Computed values

Compound & Case & Theory & Remark & Result \\
\hline
O-vacancy defect near the interface of an amorphous Al₂O₃ film on amorphous InGaZn₄O₇ & 0.2 Å into the amorphous InGaZn4O7 from interface 2 & HISS & one site in one model; shallow levels aren't counted; a lower structure may be missing & energetically favored charge state with the Fermi level at the top of the valence band of amorphous InGaZn₄O₇ 2 e; stable charge q with the Fermi energy at the amorphous InGaZn₄O₇ conduction-band edge 0.00 e \\
monoclinic (P21/c) HfO2 with Al on 12.5% of the cation sites and compensating vacancies on 3.12% of the O sites, with the dopants filling adjacent cation planes in turn, normal to the polar phase's a axis & stress-free, Hf28Al4O62 cell & r2SCAN+rVV10 & not checked against measurements & mean optical dielectric constant 4.39 \\